First-principles data

r2SCAN gives WMoS4 in P-6m2 a density of 5.93 g/cm³, an energy above competing phases of 0 meV/atom and a cohesive energy of 5.16 eV/atom.

r2SCAN+rVV10 gives MgCdS2 in P41212 a density of 3.37 g/cm³, an energy above competing phases of 66 meV/atom and a cohesive energy of 3.50 eV/atom.

LDA gives RhPt5Ge2 in Cm a density of 17.51 g/cm³, an energy above competing phases of 5 meV/atom and a states at Fermi level of 0.71 per eV per atom.

PBEsol predicts that Sc17Zr18Re in P312 has a density of 5.34 g/cm³, an energy above competing phases of 58 meV/atom and a states at Fermi level of 1.24 per eV per atom.

r2SCAN gives disodium peroxide in Cmce a density of 2.54 g/cm³, an energy above competing phases of 11 meV/atom and a cohesive energy of 3.14 eV/atom. In experiments on Na2O2 (P-62m), the density is 2.61 g/cm³.

r2SCAN+rVV10 gives MgAl3As3Te in P3m1 a density of 4.02 g/cm³, an energy above competing phases of 97 meV/atom and a cohesive energy of 3.71 eV/atom.

r2SCAN gives Mo3(P2O7)2 in P-1 a density of 3.91 g/cm³, an energy above competing phases of 104 meV/atom and a cohesive energy of 5.40 eV/atom.

r2SCAN predicts that AcAl3 in P63/mmc has a density of 5.23 g/cm³, an energy above competing phases of -16 meV/atom, a cohesive energy of 3.98 eV/atom and a states at Fermi level of 0.36 per eV per atom.